Simulation summary

MgLaCu<sub>2</sub> (P6<sub>3</sub>/mmc, hexagonal) | r²SCAN | lattice constant a: 4.538 Å | lattice constant c: 9.385 Å | density: 5.760 g/cm³ | mean distance to the nearest neighbour: 2.730 Å; vs experimental value: a = 4.67, c = 8.873 Å (ZrPt2Al type)
ZrGeO4 (Cmmm), +1.5% biaxial strain in the (001) plane | LDA | theoretical band gap: 1.26 eV